Calculations on a (11̄0)-oriented surface of Al2 Ba1 Ge1 S6 (P1) with r2SCAN meta-GGA yield a surface energy per unit area of 0.52 J/m^2.